[MS2] Ti3SiC2 (titanium silicon carbide) [P6_3/mmc, #194]: lattice parameter along the a axis = 3.062 Å, c = 17.651 Å [measured: a = 3.07, c = 17.67 Å]
[HSE06] H4B2O4 [P21/c]: lattice parameter along the a axis = 8.950 Å, b-axis length = 7.657 Å, c = 8.246 Å, unit-cell angle β = 127.26 °